DFT results

Formula & Symmetry & Functional & Remark & E$_{form}$ [eV per atom] & measured \\
\hline
orthorhombic CdP$_{2}$ & #33 & AM05 & doubtful: it includes the strain energy of another functional's geometry & -0.1 & - \\
hexagonal CuMg$_{3}$Y$_{3}$Zn$_{2}$ & #189 & PET-OMat-S (machine-learned potential) & - & -0.3 & - \\
wurtzite SeZn & #186 & HSE06 hybrid DFT & - & -0.9 & SeZn (F-43m): formation enthalpy = -163 kJ/mol (298 K) \\
rhombohedral HfMgSc$_{2}$ & #166 & DFT (PBEsol) & - & 0.0 & - \\
Cd2SPo & I-42d & MS0 & doubtful: it includes the strain energy of another functional's geometry & -0.4 & - \\
trigonal PdPt$_{2}$Se$_{6}$ & #162 & rVV10 & - & -0.3 & - \\
tetragonal Cl$_{5}$ILi$_{4}$Tl$_{2}$ & #121 & HSE06 hybrid DFT & - & -1.5 & - \\
rhombohedral CoNi$_{2}$Sr & #166 & DFT (PBEsol) & - & 0.1 & - \\